Re(10-10)/ML WS2 contact by r2SCAN+rVV10 with HSE06 band edges (remark: this method failed a lab check: a barrier's change between two contacts, against spectra) => n-type Schottky barrier height 0.730 eV, p-type Schottky barrier height 1.34 eV